First-principles data

Task: estimate the GFN1-xTB (tight binding) result for trigonal PbGeSi6 [P3m1].
Answer: calculated VBM–CBM gap 0.00 eV

Q: What does GW (G0W0 from PBE) give for orthorhombic germanium monosulfide?
A: The calculated VBM–CBM gap is 1.70 eV.
Experimentally, it has a band gap of 1.6 eV.